DFT results

formula & symmetry & theory & spin splitting of the valence band [meV] & spin-splitting parameter α of the valence band [eV Å] & SOC-induced conduction-band spin splitting [meV] & CB spin-splitting coefficient α [eV Å] \\
\hline
RhIBr₂ & C2/m, monoclinic & r2SCAN with spin–orbit coupling & 0.00 & 0.00 & 0.00 & 0.00 \\